Simulation summary

Nb2CrMn (Fm-3m), (110) facet, 4.3 Å film
functional: r²SCAN
average DOS within approximately ±0.2 eV of the Fermi level: 0.871 states/eV per atom
electron spin polarization in an energy window around E_F: -17.08 %
maximum spin magnetic moment on a single atom: 3.069 μ_B

Y5RuIr4 (P4/mmm), (110) surface, 4.8 Å film
functional: HSE06
remark: doubtful
average DOS within approximately ±0.2 eV of the Fermi level: 0.340 states/eV per atom

V2Al3 (P4132), (001) facet, 6.6 Å film
functional: HSEsol
average DOS within approximately ±0.2 eV of the Fermi level: 0.613 states/eV per atom

Ag2In2Sn (P4/mbm), (101) facet, 7.6 Å film
functional: r2SCAN+SOC
remark: doubtful
average DOS within approximately ±0.2 eV of the Fermi level: 0.317 states/eV per atom

Ru3GeSi2 (P4/mmm), (110) facet, 6.2 Å film
functional: LDA
average DOS within approximately ±0.2 eV of the Fermi level: 0.687 states/eV per atom

Sc3TeSe (P21/m)
functional: r²SCAN
average DOS within approximately ±0.2 eV of the Fermi level: 0.793 states/eV per atom

WRu2Zn (Fm-3m), (110) facet, 4.3 Å film
functional: vdW-DF3-opt1
average DOS within approximately ±0.2 eV of the Fermi level: 0.898 states/eV per atom

Sr2Cu, (110) film, about 8 Å thick
functional: GGA-PBEsol
average DOS within approximately ±0.2 eV of the Fermi level: 1.053 states/eV per atom